Task: estimate the rev-vdW-DF2//r²SCAN+rVV10 result for initially bare hexagonal La2O3(0001), after replacing 0.8 O per nm² by 2 Br each (1.20 nm² cell).
Answer: ΔE_vac vs. the unmodified surface (referenced to the potential deep in the slab) 0.76 eV

Q: What does r²SCAN+rVV10 give for the band of the O-H stretch of OH bonded to Ge (one mode per cell) at the reacting site after the step Ge-O-H* + HfCl4 → Ge-O-HfCl3* + HCl (earlier: GeCl4 binds at O-H and loses Cl as HCl, then H2O replaces the grafted group's Cl with OH, releasing HCl (three times)) on α-cristobalite SiO2(101) with 4.9 single silanols per nm² (1.6 nm² cell) (remark: such values missed their lab check in r2SCAN+rVV10; the product may have lower forms)?
A: The harmonic wavenumber is 3757 1/cm, the fundamental frequency in the Morse oscillator model is 3570 1/cm and the harmonic freq. (deuterated, H → D) is 2736 1/cm.

Q: What does r²SCAN+rVV10 give for the ligand transfer F* + SiCl2(CH3)2 → Cl* + SiFCl(CH3)2, which hands Cl to a top Zn atom (originally bonded to 4 F and 1 O) on fluorinated wurtzite ZnO(10-10) with 11.9 F/nm² (1.34 nm² cell) (remark: not checked against measurements; the surface is metastable, as it has a lower form)?
A: The lowest bound-state energy found, referenced to the separated reactants is -1.74 eV and the ΔE from the most strongly bound state found to the isolated products is 0.73 eV.

Task: estimate the HSE06 result for Li on Al's site next to Mg on Al's site in wurtzite AlN (P63mc) (charge 0, spin 3/2, about Cs symmetry).
Answer: net unpaired spin on all aluminum atoms combined 0.00 electrons, net unpaired spin on all lithium atoms combined 0.11 electrons, net unpaired spin on all magnesium atoms combined 0.01 electrons and net unpaired spin on all nitrogen atoms combined 2.87 electrons

Task: estimate the r²SCAN ΔSCF on r²SCAN+rVV10 geometries result for a C atom (in a molecule with no bond to the surface; bonded to 3 H and C; one of 2 alike) of intact adsorbed Ru(EtCp)2 on OH-terminated amorphous HfO2 (6.7 OH nm⁻²) (coverage 0.84 per nm²) (remark: its lab check passed, but had no case like this; one small patch, and a learned potential made the glass).
Answer: C 1s BE (vs. E_vac of the adsorbate-free surface, one-point calibration to experiment) 289.15 eV

Q: What does r²SCAN+rVV10 give for Sr/Ti co-doped zinc-blende GaN (16.7% Sr and 16.7% Ti, as fractions of cation sites) (stress-free, one quasi-random Ga32Sr8Ti8N48 cell)?
A: The average Bader charge of Ga is 1.60 e, the average Bader charge of Ti is 2.01 e, the average Bader charge of Sr is 1.45 e and the average Bader charge of N is -1.65 e.

Q: What does rev-vdW-DF2//r²SCAN+rVV10 give for the reaction Al(CH3CN)* + CH3CN(g) → Al(CH3CN)2* at the added Al atom (originally bonded to 5 F) on α-AlF3(01-12) with a single AlF3 ad-unit (1.92 nm² cell) (remark: not checked against measurements; a state may be metastable)?
A: The ligand uptake energy (negative = exothermic) is -1.53 eV.

Q: What does HSE06 (relaxed in HSE06) give for amorphous indium zinc oxide (1:2 In:Zn) with one O replaced by N (at an O site originally bonded to Zn at 2.00 Å, In at 2.08 Å, Zn at 2.09 Å, In at 2.09 Å, Fermi level at the conduction band minimum, against ½N2 and ½O2) (remark: a learned potential made the glass; not checked against measurements, and a related check on crystals missed; one site in one model; may include the glass's own relaxation; a lower form of another sort isn't counted)?
A: The E^f (q = -1) is 4.01 eV.